First-principles data

Formula, Symmetry, Method, Result
K2NaNpF6, P21/c, r2SCAN+U, mean Bader charge on potassium atoms 0.89 e; mean Bader charge on sodium atoms 0.91 e; mean Bader charge on neptunium atoms 2.29 e; mean Bader charge on fluorine atoms -0.83 e
Sr3Ta4O12F2, No. 166, r2SCAN meta-GGA, mean Bader charge on strontium atoms 1.67 e; mean Bader charge on tantalum atoms 3.06 e; mean Bader charge on oxygen atoms -1.30 e; mean Bader charge on fluorine atoms -0.83 e